Computed values

formula; space group; system; lab value; method; remark; result
trigonal Mo2IrO6; P-3m1; -; -; HSE06 hybrid DFT; not the ground state; "c44 162.7 GPa; largest atomic spin magnetic moment 1.428 Bohr magnetons"
Fe5Al3; Im-3m; -; -; PBEsol+DMFT; -; "max. long-lived d moment (PM state) 2.112 Bohr magnetons; maximum instantaneous local moment of a d shell 2.468 Bohr magnetons"
PdNi3Si2; P-6m2; -; -; DFT (PBEsol); -; volume 12 Å³ per atom
triclinic Mn3Fe6Ni4Pd2; P-1; -; -; r2SCAN meta-GGA; doubtful; formation energy from the elements 0.0 eV/atom
rhombohedral thallium hexafluoroantimonate (TlSbF6); R-3m; initial space group R-3m; -; MS1; -; formation energy from the elements -2.2 eV/atom
Mn6PtPd; Fm-3m; -; -; PET-OMat-S (machine-learned potential); without LO-TO splitting; highest Γ-point phonon frequency 240 cm^-1
C4H6Cl10Si4; P-1; at 2 GPa; -; r2SCAN+D3(BJ); without LO-TO splitting; highest Γ-point phonon frequency 3090 cm^-1
monoclinic C4H14Br2CoN2O6; P2_1/c; -; -; HSE06 hybrid DFT; doubtful; mh* (harmonic average over directions) 2.692 m_e
trigonal TiW4Si3C8; P3m1; -; -; SCAN; -; D(E) averaged from about 0.4 eV below to about 0.4 eV above EF 0.411 states/eV per atom
monoclinic MgMnO2; P2_1/m; +1.5% shear, axes [100] and [010]; -; DFT (PBEsol); doubtful; conduction-band effective mass 1.81 m_e
tetragonal La2NiAl4Si2; I4/mmm; -; -; DFT (PBEsol); -; D(E) averaged from about 0.2 eV below to about 0.2 eV above EF 0.576 states/eV per atom
rhombohedral InGa3BAs5; R3m; pressure: 2 GPa; -; r2SCAN meta-GGA; -; (V − V0)/V0 -2.523 %
anatase (titanium dioxide); -; +1.5% shear, axes [001] and [110]; unstrained TiO2 (anatase, I41/amd): electron mass = 1 m_e (approximate); HSE06 hybrid DFT; -; conduction-band effective mass 0.61 m_e
trigonal ordered SnS1.25Te0.75; P3m1; -1% strain applied along the [1-100] axis; -; r2SCAN+D3(BJ); -; "D(E) averaged from about 0.4 eV below to about 0.4 eV above EF 0.247 states/eV per atom; elastic strain energy 0.484 meV atom⁻¹; applied uniaxial stress (σ > 0 for tension) -0.645 GPa"
C10H12As2; P-1; -; -; rVV10; doubtful: two programs disagree under rVV10; conduction-band effective mass 5.09 m_e
trigonal GaAl4B3N8; P3m1; -; -; GW (G₀W₀@r2SCAN); -; calculated min. direct gap 2.852 eV